Hf3SnO8 in I-42m, +1.2% biaxial strain in the (001) plane; DFT (PBEsol); strain energy 5.196 meV atom⁻¹; average in-plane normal stress (+ tensile, − compressive) 6.141 GPa
niobium diphosphide in C2/m, ε$_{biax}$ = +0.5% in the (001) plane; AM05; strain energy 0.680 meV atom⁻¹; average in-plane normal stress (+ tensile, − compressive) 1.611 GPa
ordered Si$_{0.5}$Sn$_{0.5}$ in P6$_{3}$mc, ε$_{biax}$ = -1.5% in the (0001) plane; MACE-MPA-0 (machine-learned potential); strain energy 4.734 meV atom⁻¹; average in-plane normal stress (+ tensile, − compressive) -1.887 GPa
CsKPdCl$_{4}$ in Pmmm, ε$_{biax}$ = +3% in the (001) plane; PET-MAD-S 1.6 (machine-learned potential); strain energy 4.777 meV atom⁻¹; average in-plane normal stress (+ tensile, − compressive) 0.725 GPa
Zn$_{2}$Ga$_{3}$AlO$_{8}$ in R$\bar{3}$m, ε$_{biax}$ = -3% in the (0001) plane; SevenNet-l3i5 (machine-learned potential); strain energy 22.54 meV atom⁻¹; average in-plane normal stress (+ tensile, − compressive) -11.91 GPa
c-boron nitride, sheared by +4.5% between the [110] and [001] axes; CHGNet 0.3.0+D3(BJ) (machine-learned potential); strain energy 9.622 meV atom⁻¹; σ$_{shear}$ 11.98 GPa
Sr$_{2}$TaNbF$_{14}$ in Pm, ε$_{biax}$ = -1.5% in the (001) plane; DFT (PBEsol); strain energy 1.765 meV atom⁻¹; average in-plane normal stress (+ tensile, − compressive) -1.411 GPa
3R-LaCuO$_{2}$, +1% [11$\bar{2}$0] uniaxial strain; DFT (PBEsol); strain energy 0.595 meV atom⁻¹; σ$_{uniaxial}$ (tensile > 0) 1.196 GPa
scandium niobate in C2/m, (001) biaxial strain, ε$_{∥}$ = +2.4%, ε$_{⊥}$ = 0; DFT (PBEsol); strain energy 18.46 meV atom⁻¹; average in-plane normal stress (+ tensile, − compressive) 8.468 GPa
Li$_{5}$CuO$_{4}$ in C2/m, ε$_{biax}$ = -0.5% in the (100) plane; PBEsol+U; strain energy 0.221 meV atom⁻¹; average in-plane normal stress (+ tensile, − compressive) -0.740 GPa
LaMnSbO$_{6}$ in P312, ε$_{biax}$ = -1% in the (10$\bar{1}$0) plane; MACE-MPA-0 (machine-learned potential); strain energy 1.777 meV atom⁻¹; average in-plane normal stress (+ tensile, − compressive) -2.124 GPa
ilmenite-type lithium niobate in R$\bar{3}$, ε$_{biax}$ = -2% in the (11$\bar{2}$0) plane; CHGNet 0.3.0 (machine-learned potential); strain energy 2.959 meV atom⁻¹; average in-plane normal stress (+ tensile, − compressive) -2.098 GPa